FeMn3 [#194], (0001) surface plane, 11.7 Å thin film by HSE06 (remark: doubtful: it includes the strain energy of another functional's geometry) => surface energy 2.53 J/m2
Na3GaF6 [R-3], Ge substituting for Ga, 1 in 4 by PBEsol => net spin moment of the cell 1 μB, largest spin moment on one atom 0.275 μB
Pd4TiZr2Sb4 [#121] by HSE06 => volume 22.0 Å³/atom
Al7Ni3CoRh3 [#1], neutral Co_Ni defect (next to 8 Al, 2 Co and 4 Rh), 28-atom simulation cell by optB88-vdW => density of states within about 0.4 eV of the Fermi level 0.477 states/eV per atom
CuHf3 [#123], (110) surface plane, 6.6 Å thin film by PBEsol => density of states within about 0.2 eV of the Fermi level 1.413 states/eV per atom
Zn2Cu2Au2Pd, (001)-oriented slab, ~12 Å thick, indexed on the ordered crystal's axes by SG4 (remark: doubtful) => density of states within about 0.2 eV of the Fermi level 0.310 states/eV per atom
SrScP, (100) film, about 10 Å thick (on the ordered crystal's own axes), with Y for the outermost Sc by optB88-vdW => work function 3.02 eV
Cd2SeS [#115] by LDA => calculated band gap 0.56 eV